Compound, Space group, System, Functional, Average displacement of first-nearest-neighbor atoms away from the defect site [angstrom], Largest host-atom relaxation distance [angstrom]
Al3GaMg2O8, P1, "neutral V_Mg (site 2 of 2), 28 atoms per supercell", DFT (r2SCAN), 0.150, 0.188
BiSb3Se2Te4, P1, "neutral Bi-on-Se antisite (next to 1 Bi and 5 Sb), 30-atom cell", PBE+D3(BJ), 0.080, 0.197
LaY3P4, I4/mmm, "neutral Y vacancy (site 2 of 2), 32-atom cell", DFT (PBE), 0.080, 0.105
Mo2Se3Te, Pmm2, "neutral V_Te, 24 atoms per supercell", PBE+D3(BJ), -0.091, 0.115
AlInO3, R3c, "neutral In_Al, 40 atoms per supercell", DFT (r2SCAN), 0.162, 0.194
MoSi4W, Cmmm, "neutral V_Mo, 36 atoms per supercell", DFT (PBE), -0.042, 0.076
Fe3Sn, Fm-3m, "neutral V_Sn, 32 atoms per supercell", DFT (PBEsol), -0.493, 0.882
CsPb2Br5, I4/mcm, "neutral Cs vacancy, 32-atom cell", DFT (LDA), 0.033, 0.079
zinc blende AlP, -, "neutral V_Al, 54 atoms per supercell", DFT (PBEsol), -0.060, 0.060
Al4AuCu, I422, "neutral Al_Au, 24 atoms per supercell", DFT (PBEsol), -0.004, 0.102
Cd3S2Se2Zn, R3m, "neutral V_S (next to 3 Cd and 1 Zn), 32 atoms per supercell", DFT (PBEsol), -0.263, 0.430
As3Ga2In, P1, "neutral V_Ga (site 3 of 4), 24 atoms per supercell", DFT (LDA), -0.283, 0.389
As2In5Sb3, Cm, "neutral V_In (site 5 of 5), 30 atoms per supercell", DFT (r2SCAN), -0.669, 2.423
Ga2InN3, Cm, "neutral V_Ga (site 1 of 4), 24 atoms per supercell", DFT (PBEsol), 0.210, 0.234
C2SiW, P3m1, "neutral C_W (site 2 of 2), 32 atoms per supercell", DFT (PBEsol), -0.428, 0.575
AlGaIn2N4, I-4, "neutral V_Al, 32 atoms per supercell", DFT (PBEsol), 0.255, 0.255
alpha-GeSe, Pnma, "neutral Ge vacancy, 32-atom cell", rev-vdW-DF2, -0.068, 0.274
C2HfTi, R-3m, "neutral V_C, 28 atoms per supercell", DFT (r2SCAN), 0.097, 0.134
chalcopyrite AgGaS2, I-42d, "neutral Ga vacancy, 32-atom cell", DFT (PBE), -0.030, 0.233
HfO4Ti, Pc, "neutral Ti_Hf, 24 atoms per supercell", DFT (PBEsol), -0.046, 0.149
MgGa2GeN4, Pmm2, "neutral Ga-on-Mg antisite, 32-atom cell", DFT (PBEsol), -0.084, 0.105
CdFeMg6O8, P4/mmm, "neutral Fe_Mg (site 3 of 3), 32 atoms per supercell", DFT (PBE), 0.067, 0.146
CuAu-ordered InAlAs2, P-4m2, "neutral Al-on-As antisite, 32-atom cell", DFT (PBEsol), 0.033, 0.216
AgAlCo, I4mm, "neutral V_Al, 27 atoms per supercell", DFT (PBEsol), -0.351, 0.372
HfN6Ti5, P-3m1, "neutral V_Ti (site 3 of 3), 48 atoms per supercell", DFT (PBEsol), 0.069, 0.087
BaGeO6SrZr, F-43m, "neutral V_Sr, 40 atoms per supercell", DFT (r2SCAN), 0.099, 0.101
C2SiV, P63mc, "neutral Si_C (next to 3 Si and 1 V), 32 atoms per supercell", DFT (PBEsol), 0.307, 0.904
Pb2S3Se3Sn4, Pm, "neutral S_Sn (site 4 of 4), 24 atoms per supercell", DFT (PBE), 0.068, 0.267
cubic BaO3Zr, -, "neutral V_Zr, 40 atoms per supercell", DFT (PBE), 0.099, 0.141
Hf2ZrTiO8, I-4, "neutral Hf vacancy (4-fold site), 24-atom cell", DFT (PBE), 0.284, 0.378
CMo2N3Ta2, P3m1, "neutral Mo_Ta (next to 6 N), 32 atoms per supercell", DFT (PBE), -0.007, 0.084
wurtzite CSi, -, "neutral Si_C, 36-atom simulation cell, -0.75% equibiaxial strain parallel to (0001)", DFT (PBEsol), 0.256, 0.279